Computed values

[DFT-PBEsol] Ca2PtInN (P4/mmm): average DOS within approximately ±0.2 eV of the Fermi level = 0.668 states/eV per atom
[DFT (LDA)] Y2Au2In (Cmmm): average DOS within approximately ±0.2 eV of the Fermi level = 0.625 states/eV per atom
[HSE12] RuCu7 (P4/mmm): average DOS within approximately ±0.2 eV of the Fermi level = 0.232 states/eV per atom
[DFT-r2SCAN] Nb2CuCS2 (P3m1), biaxial ε∥ = -1%, (11-20) plane: average DOS within approximately ±0.2 eV of the Fermi level = 0.242 states/eV per atom, strain energy = 3.035 meV per atom, average in-plane stress (σxx + σyy)/2 (tensile > 0) = -3.318 GPa
[DFT-HSE06] TaW2Mo (Immm), at 4 GPa: average DOS within approximately ±0.2 eV of the Fermi level = 0.313 states/eV per atom, Fermi-surface average of vF = 8.695 10⁵ m/s
[r2SCAN-L] ScAlGa (Cmcm), with the lattice vectors of ScAlSi: average DOS within approximately ±0.2 eV of the Fermi level = 0.492 states/eV per atom
[DFT-PBEsol] Pb2CuAuO4 (P4/mmm), with the lattice vectors of Ba2CuAuO4: average DOS within approximately ±0.2 eV of the Fermi level = 0.513 states/eV per atom
[HISS] W3NbC4 (P-6m2): average DOS within approximately ±0.2 eV of the Fermi level = 0.227 states/eV per atom
[DFT-PBEsol] TiAgZnAl (Pmmm): average DOS within approximately ±0.2 eV of the Fermi level = 0.666 states/eV per atom, Fermi-surface average of vF = 3.910 10⁵ m/s, GH = 49.03 GPa, E_VRH = 129.2 GPa, Poisson's ratio (Voigt–Reuss–Hill average) = 0.317, polycrystalline longitudinal sound velocity = 5.244 km/s
[OFR2] PtAlPb (F-43m): average DOS within approximately ±0.2 eV of the Fermi level = 0.323 states/eV per atom, Fermi-surface average of vF = 9.853 10⁵ m/s
[SG4] Hf2TiSe4Te2 (P3m1): average DOS within approximately ±0.2 eV of the Fermi level = 0.264 states/eV per atom
[DFT-PBEsol] InSn (P4/mmm), [100] axis strained uniaxially by +1%: average DOS within approximately ±0.2 eV of the Fermi level = 0.508 states/eV per atom, Fermi-surface average of vF = 11.51 10⁵ m/s